Computed values

Ag2InScO4 (P-3m1) (+2% biaxial strain in the (0001) plane, other dimensions held) was studied in HSEsol, where its computed band gap equals 2.08 eV.
cubic SrTiO3 (Pm-3m) was studied in GGA-PBE, where its computed band gap equals 1.84 eV. In the lab, it shows a band gap of 3.2 eV (298 K).
Within HSE06, Sn3MoS2Se6 (P3m1) is found to have a computed band gap of 0.00 eV.
TiTaSiGe (Pmn21) was studied in LDA (VWN), where its computed band gap equals 0.00 eV.